Simulation summary

monoclinic C20H19Br [Pc] by r²SCAN+rVV10 -> theoretical energy band gap 3.10 eV
monoclinic Dy2TbLi3S6 [C2/m] by HSE06 (remark: 4f levels left out) -> theoretical energy band gap 2.82 eV
tetragonal Y2Ra3O5Cl2 [I4/mmm] by HSE06 -> theoretical energy band gap 5.18 eV
AgS2 [P2/c] by HSE06 -> theoretical energy band gap 0.00 eV
orthorhombic ordered Ba0.5Sr0.5Si2 [Pnma] by HSE06 -> theoretical energy band gap 1.25 eV
monoclinic Fe2CdRbBr8 [C2/m] by HSE06 -> theoretical energy band gap 0.67 eV
tetragonal MgLa4 [I4/mmm] by r2SCAN -> theoretical energy band gap 0.00 eV
Tl3Ce3NpSe8 [R-3m] by HSE06 -> theoretical energy band gap 1.39 eV
orthorhombic AmAl2LaO6 [Imm2] by HSE06 -> theoretical energy band gap 2.65 eV
cubic Fe3TiC [Pm-3m] by r2SCAN -> theoretical energy band gap 0.00 eV
monoclinic InRb3Br6 [P21/c] by HSE06 -> theoretical energy band gap 4.09 eV
TlBi2ScO6 [R3] by r2SCAN -> theoretical energy band gap 2.78 eV
cubic Sn3Sc4 [I-43d] by HSE06 -> theoretical energy band gap 0.00 eV
monoclinic C17H21BrO [P21] by HSE06 -> theoretical energy band gap 4.55 eV
RbCO2F [P21/m] by HSE06 -> theoretical energy band gap 7.00 eV
rhombohedral C18H48Si4Sn [R3] by r²SCAN+rVV10 -> theoretical energy band gap 4.76 eV
cubic InAuLaSr [F-43m] by r2SCAN -> theoretical energy band gap 0.00 eV
o'-P2O5 [Pnma] by GW (G0W0 from r²SCAN) -> theoretical energy band gap 9.40 eV [lab value: P2O5 (amorphous): optical gap 8.6 eV (UV absorption edge)]
triclinic Li2Sn3P4O14 [P-1] by r2SCAN -> theoretical energy band gap 3.09 eV
UVN2 [Pnma] by HSE06 -> theoretical energy band gap 0.18 eV
trigonal MnMgSbO6 [P-31c] by r²SCAN+U -> theoretical energy band gap 0.00 eV
tetragonal CuBa2N2 [I4/mmm] by HSE06 -> theoretical energy band gap 0.00 eV
spinel Sc2ZnO4 by GW (G0W0 from r²SCAN) -> theoretical energy band gap 5.58 eV
SrCu2F8 [I-4] by HSE06 -> theoretical energy band gap 3.93 eV
Cs2CuHgBr6 [I4/mmm] by r²SCAN+U+rVV10 -> theoretical energy band gap 0.72 eV
orthorhombic Ag(NH3)2F·2NH3 [Pnna] by HSE06 -> theoretical energy band gap 4.45 eV
cubic TaNaF6 [Fm-3m] by r2SCAN -> theoretical energy band gap 7.15 eV
monoclinic MgBi4S7 [Cm] by HSE06 -> theoretical energy band gap 1.79 eV
trigonal IrRuBaO6 [P312] by HSE06 -> theoretical energy band gap 1.77 eV
monoclinic Rb3OsO6H2 [P21/m] by HSE06 -> theoretical energy band gap 2.13 eV
monoclinic AgSbCl4 [C2/c] by HSE06 -> theoretical energy band gap 3.43 eV
NaCeSeS [R3m] by HSE06 -> theoretical energy band gap 2.93 eV